[PBEsol with a finer k-mesh on r2SCAN+rVV10 geometries] wurtzite-phase Al0.86Sc0.14N(0001) layer between two nickel (111) contacts held at the same potential, 8 cation monolayers, chemically ordered with zigzag rows of the minor cation, single-domain state, abrupt contacts to fcc Ni strained onto the film (remark: the same calculation in HSE06 missed its lab check): φBn at the interface where P points from the electrode into the film = 1.73 eV, n-type SBH (polarization into the interface) = 1.98 eV, hole Schottky barrier height with polarization pointing away from the interface = 1.68 eV, hole barrier height for polarization directed toward the interface = 1.43 eV
[r2SCAN on HSE06 geometries] HZO (Pc), substitutional Ga on the Hf site next to a H interstitial defect, polar orthorhombic phase, Hf and Zr in alternate (001) planes, charge -1, spin 1/2, about C1 symmetry, nucleus: Zr with 7 O at 2.03 to 2.28 Å, 3.28 Å from the atom with the most spin (remark: this charge is never the stable one): ⁹¹Zr quadrupole coupling constant CQ = -22.8 MHz, Voronoi atomic spin population ρ = 0.004 electrons
[r2SCAN+rVV10//rev-vdW-DF2] gaseous CuC10H21N2 in the saturated vapor over solid Cu2(C10H21N2)2 (C10H21N2 has SMILES CCC(C)N=C(C)[N-]C(C)CC), ordered model of a disordered molecular solid, C2/c symmetry, primitive-cell Z = 2 (remark: the same calculation in rev-vdW-DF2 missed its lab check on differences between like compounds; melting and decomposition are ignored; the crystal's structure is less sure, from a coarse mesh; a very soft mode may overstate the entropy and pressure): vapour-phase mole fraction at the temperature where the vapour pressure reaches 1 Torr = 5.9e-19
[r2SCAN meta-GGA] trivalent Ge center back-bonded to two Ge atoms and one O atom near the Ge(001)/HfO2 interface, 0.4 Å into the Ge from interface 2, the lower (001) face of Ge against HfO2, total charge 0, reaction: Ge-H + H′2 → Ge-H′ + HH′ (remark: one path at one site in one model; an end point may not be fully relaxed; more than one step, with one saddle converged; the path dips below its start; not checked against measurements): activation energy of the forward reaction = 0.63 eV